First-principles data

CoGa3(NO2)4(NO3)16 (space group C2) by HSE06 → calculated bandgap energy 3.36 eV